Y₂GeS (space group I4₁/amd) by r2SCAN, quasi-harmonic to first order => direction-averaged linear expansion coefficient α_L(300 K) computed with the r2SCAN functional 10.9 ppm/K, average linear thermal expansion coefficient from 300 to 1000 K calculated with r2SCAN 11.3 ppm/K, r2SCAN-calculated mean Grüneisen constant at room temperature 1.52, r2SCAN thermal pressure coefficient at room temperature 2.52 MPa/K